Computed values

Crystal	System	Theory	Remark	Surface energy per unit area (mean of both faces) [J/m²]	Total energy relative to the bulk m-phase (P21/c) [meV per cation]	E_rel of the parent crystal (reference: bulk monoclinic P21/c) [meV per cation]	Magnitude of the vacuum-level step across the film [eV]
a free-standing (100) film of 6 cation layers cut from polar orthorhombic (Pca21) HfO2	polar axis c, 2×1 cell, bare	r2SCAN+rVV10	not checked against measurements	2.0	566.8	44.8	0.00